DFT results

a-InGaZnO4 obtained at a quenching rate of 270 K ps⁻¹, O atom (neighbours Zn at 1.85 Å (which has 4 O), Zn at 1.92 Å (4 O), In at 2.08 Å (6 O)), melt-quench model no. 2, without defects, 1 eV smearing, energy calibration from the experimental ZnO peak position by LAK with a full core hole on r2SCAN geometries (remark: not checked against measurements; a learned potential made the glass) => O K-edge XAS peak cross-section (1st of 4 peaks) 0.89 Mb, oxygen K-edge photoabsorption cross section at peak 2 of 4 0.71 Mb, O K-edge NEXAFS cross section at the 3rd of 4 maxima 0.45 Mb, O K-edge NEXAFS peak height (absolute cross section, 4th of 4 peaks) 0.50 Mb